Computed values

- beta-silicon nitride, Si–Hf defect pair (Si$_\text{N}$–Hf$_\text{Si}$), q = -2, S = 1/2, 3-fold coordinated N site with a mean Si–N distance of 1.74 Å, approximate C1 symmetry: r2SCAN on HSE06 geometries total hafnium spin population 0.17 electrons, total nitrogen spin population 0.28 electrons, total silicon spin population 0.55 electrons
- wurtzite aluminum nitride, native N interstitial (N$_\text{i}$), total magnetization (μB): 1 for q = 0, 0 for q = -1: r2SCAN total mass-weighted distortion ΔQ (0/-1) 3.46 amu^½ Å, peak atomic displacement for the 0/-1 charge-state pair 0.53 Å
- amorphous multicomponent oxide with In, Ga and Zn cations in a mole ratio of 5:1:3, Ga atom (bonded to 4 O; 3.85 Å from the defect) at an O vacancy holding one H (charge +1; as H on metal; the missing O was bonded to 4 In; nearest metals In at 2.0 Å, In at 2.0 Å, In at 2.3 Å, In at 3.6 Å and In at 3.6 Å): LAK on r2SCAN geometries (remark: such values missed their lab check; a learned potential made the glass; the sign means little, as η is near 1) gallium-71 quadrupolar coupling C_Q -20.5 MHz
- the gas-phase dissociation LaCp2(SiH3)⁻ → LaCp(SiH3) + Cp⁻: ωB97M-V//ωB97X-D3(BJ) (remark: not checked against measurements) reaction energy for dissociation at 0 K 3.44 eV